| formula | symmetry | functional | cell volume per atom [Å3/atom] |
|---|---|---|---|
| CdPb2SnTe3S | Pm | DFT (PBEsol) | 29.5 |